rev-vdW-DF2 gives cyclo[C(CH2)CCCHCH(O)]_ad + O_ad → cyclo[C(CH)CCCHCH(O)]_ad + OH_ad on the (100) surface of Ir a length of the breaking C-H bond in the transition state of 1.43 Å, a TS H···O distance (bond formation) of 1.22 Å, a magnitude of the TS imaginary frequency with the slab atoms held fixed of 1484 cm^-1, a net atomic Bader charges summed over the adsorbate in the transition state of -1.62 e and a ΔZPE‡ (forward) of -0.13 eV.
rev-vdW-DF2 predicts that the reaction Ru(CH2CHCHCH2)(PhEt)* → Ru(CH2CHCHCH)(PhEt)* + H* on Ru(10-15) precovered with 5.9 CO per nm² (1.69 nm² cell, PhEt: ethylbenzene) has a length of the breaking C-H bond in the transition state of 1.52 Å, a magnitude of the TS imaginary frequency with the slab atoms held fixed of 802 cm^-1, a net atomic Bader charges summed over the adsorbate in the transition state of -0.31 e and a ΔZPE‡ (forward) of -0.12 eV.